Simulation summary

Sr6Pb12(OH)4S15Br2 in Cm by HSE06 => calculated band gap E_g 1.47 eV